Simulation summary

1. HfO₂ (amorphous, 6.7 surface OH per nm²), surface Hf atom (bonded to 6 O, and to 2 O of the adsorbate; 3.1 Å below the adsorbate-free surface's top heavy atom) beside reacted CF3COOH (split into C2F3O2 (on Hf) and H (on O)), adsorbate coverage of 0.84 per nm²: HSE06 ΔSCF on r2SCAN+rVV10 geometries (remark: its lab check passed, but had no case like this; one small patch, and a learned potential made the glass; other products may be lower; less sure for a transition metal in a compound) core-level Hf 4f7/2 binding-energy shift (relative to the substrate's own line) 0.52 eV